Calculated properties

We ran r²SCAN with spin–orbit coupling on K3HBr2 (space group P-3m1) and found that its valence-band spin splitting Δv is 0.00 meV, its linear spin-splitting coefficient for holes is 0.00 eV Å, its energy separation of the spin-split conduction bands is 0.00 meV and its conduction-band spin-splitting coefficient α is 0.00 eV Å. We ran r²SCAN with spin–orbit coupling on RbLaIn2Cl6 (space group R3) and found that its valence-band spin splitting Δv is 0.00 meV and its energy separation of the spin-split conduction bands is 30 meV.